Calculated properties

a mean-field microkinetic model on rev-vdW-DF2 (worse than guessing on published processes) predicts that a thermal Mo(PF$_{3}$)$_{6}$–SiH$_{4}$–H$_{2}$ ABC ALD cycle for MoSi$_{2}$ on the Mo/Si-terminated (110) face of tetragonal MoSi$_{2}$ (doses: 10 Pa for 2 s then 100 Pa for 10 s then 100 Pa for 10 s, with 5 s purges) (remark: this model missed its lab check; no growth of MoSi2; that may be false, as this functional puts deposition too far uphill) has a net Mo deposition per ALD cycle at 100 °C of 0.00 atoms/nm², a net Si deposition per ALD cycle at 100 °C of 0.00 atoms/nm², a net Mo deposition per ALD cycle at 200 °C of 0.00 atoms/nm², a net Si deposition per ALD cycle at 200 °C of 0.00 atoms/nm², a net Mo deposition per ALD cycle at 300 °C of 0.00 atoms/nm² and a net Si deposition per ALD cycle at 300 °C of 0.00 atoms/nm².